Calculations on Pb2ZrSnO6 in Pmm2 with r2SCAN yield a directional harmonic mean hole mass ⟨1/m<sub>h</sub>*⟩⁻¹ of 0.652 m₀.